* MoCa2O5 (C2): DFT-r2SCAN electron effective mass for density of states calculations 13 mₑ, effective density of states at the conduction band edge at 300 K 1.2e+21 cm⁻³, CB1–CB2 separation 0.01 eV, hole effective mass mh* 2.7 mₑ, hole DOS mass mdh 4.6 mₑ, hole effective density of states (Nv) at 300 K 2.5e+20 cm⁻³
* C2H8Mn2N2Se2 (Pbca): r2SCAN+rVV10 electron effective mass for density of states calculations 10 mₑ, effective density of states at the conduction band edge at 300 K 8.4e+20 cm⁻³, energy offset of the next same-spin conduction band 0.00 eV, hole effective mass mh* 3.0 mₑ, hole DOS mass mdh 4.8 mₑ, hole effective density of states (Nv) at 300 K 2.7e+20 cm⁻³